Computed values

- ordered NaSbS$_{1.5}$Te$_{0.5}$ (space group Cm, no. 8): DFT (PBE) average bond length from Sb to its 6 closest atoms 2.894 Å